First-principles data

Within PBEsol on HSE06 geometries, sulfur on the oxygen site (SO) in monoclinic zirconium(IV) oxide (#14) (S = 1/2 center of charge +1 and roughly C1 symmetry, on the O site coordinated by 3 Zr at 2.09 Å on average) (remark: this charge is never the stable one) is found to have a total oxygen spin population of 0.46 electrons, a total sulfur spin population of 0.49 electrons and a total zirconium spin population of 0.04 electrons.